Simulation summary

When a surface Hf atom (bonded to 3 O and 4 F, and to Cl of the adsorbate; 1.8 Å below the adsorbate-free surface's top heavy atom) beside intact adsorbed HfCl4 on fluorinated (-111) surface of monoclinic HfO2 with 18.3 F atoms per nm² (coverage 0.76 per nm²) is calculated with r2SCAN on r2SCAN+rVV10 geometries (remark: the surface is metastable, as it has a lower form; partly dissociated, with a bond stretched by over 18%; a bond of the surface opens; less sure, as electrons probably drifted into a level that the hole pulls down), the Bader atomic charge q(Hf) in the core-hole final state, hole charge counted is 2.83 e.